{"formula": "OH-terminated α-Al2O3(1-102) with terminal and bridging OH densities of 4.1 and 4.1 nm⁻², respectively", "case": "surface Al atom (bonded to 6 O; 1.5 Å below the surface's top heavy atom; one of 5 alike)", "xc": "HSE06 ΔSCF on r2SCAN+rVV10 geometries", "remark": "its calibration, in a metal, may not carry over", "vacuum-referenced Al 2p3/2 core-level binding energy calibrated against one experimental peak [eV]": 79.13}
{"formula": "clean Al(111) surface", "case": "surface Al atom (bonded to 9 Al, and to Si of the adsorbate; 0.2 Å above the adsorbate-free surface's top heavy atom) beside reacted SiCl4 (split into Cl3Si (on Al) and Cl (on Al)), coverage 0.91 × 10¹⁴ cm⁻²", "xc": "RPBE ΔSCF on r2SCAN+rVV10 geometries", "remark": "its lab check passed, but had no case like this; other products may be lower", "Al 2p3/2 core-electron binding energy (CEBE) from EF on a scale anchored to one measured line [eV]": 72.63, "XPS chemical shift of Al 2p3/2 from the substrate component [eV]": -0.01}
{"formula": "clean Mo(110) surface", "case": "Al atom (bonded to 2 C and Cl, and to 3 Mo of the surface) of intact adsorbed AlMe2Cl, coverage 0.89 × 10¹⁴ cm⁻²", "xc": "r2SCAN ΔSCF on r2SCAN+rVV10 geometries", "remark": "its lab check passed, but had no case like this; its calibration, in a metal, may not carry over; at best metastable, as a reacted form is lower", "Al 2p3/2 core-electron binding energy (CEBE) from EF on a scale anchored to one measured line [eV]": 72.80}
{"formula": "pristine NiAl (110) facet", "case": "surface Al atom (bonded to 6 Ni and 2 Al, and to F of the adsorbate; 0.3 Å above the adsorbate-free surface's top heavy atom) beside adsorbed atomic F, coverage 1.08 × 10¹⁴ cm⁻²", "xc": "RPBE ΔSCF on r2SCAN+rVV10 geometries", "remark": "its lab check passed, but had no case like this; its calibration, in a metal, may not carry over", "Al 2p3/2 core-electron binding energy (CEBE) from EF on a scale anchored to one measured line [eV]": 72.65}
{"formula": "bare RuAl(110)", "case": "surface Al atom (bonded to 6 Ru and 2 Al, and to W of the adsorbate; 0.3 Å below the adsorbate-free surface's top heavy atom) beside intact adsorbed WCl5, coverage 1.00 per nm²", "xc": "RPBE ΔSCF on r2SCAN+rVV10 geometries", "remark": "its lab check passed, but had no case like this; its calibration, in a metal, may not carry over; at best metastable, as a reacted form is lower", "Al 2p3/2 core-electron binding energy (CEBE) from EF on a scale anchored to one measured line [eV]": 71.36}
{"formula": "pristine AlN (10-10) facet", "case": "surface Al atom (bonded to 3 N, and to Cl of the adsorbate; 0.1 Å below the adsorbate-free surface's top heavy atom) beside reacted SiCl4 (split into Cl3Si (on Al and N) and Cl (on Al)), coverage 1.08 × 10¹⁴ cm⁻²", "xc": "HSE06 ΔSCF on r2SCAN+rVV10 geometries", "remark": "its lab check passed, but had no case like this; its calibration, in a metal, may not carry over; other products may be lower", "Al 2p3/2 core ionization energy (relative to the vacuum level of the surface with no adsorbate, calibrated using one experimental peak) [eV]": 77.87}
{"formula": "OH-terminated amorphous SiO2 (4.1 OH nm⁻²)", "case": "Al atom (in C2H6Al; bonded to 2 C, and to 2 O of the surface) of reacted AlHMe2 (split into C2H6Al (on O) and H (on Si)), coverage 0.69 × 10¹⁴ cm⁻²", "xc": "r2SCAN ΔSCF on r2SCAN+rVV10 geometries", "remark": "its lab check passed, but had no case like this; one small patch, and a learned potential made the glass; the surface is metastable, as it has a lower form; its calibration, in a metal, may not carry over; other products may be lower", "Al 2p3/2 core ionization energy (relative to the vacuum level of the surface with no adsorbate, calibrated using one experimental peak) [eV]": 79.15}
{"formula": "bare Si(100), with buckled dimers (p(2×2))", "case": "Al atom (in C2H6Al; bonded to 2 C, and to 2 Si of the surface) of reacted AlMe3 (split into C2H6Al (on Si) and CH3 (on Si)), coverage 0.85 per nm²", "xc": "r2SCAN ΔSCF on r2SCAN+rVV10 geometries", "remark": "its lab check passed, but had no case like this; its calibration, in a metal, may not carry over; other products may be lower", "Al 2p3/2 core ionization energy (relative to the vacuum level of the surface with no adsorbate, calibrated using one experimental peak) [eV]": 77.28}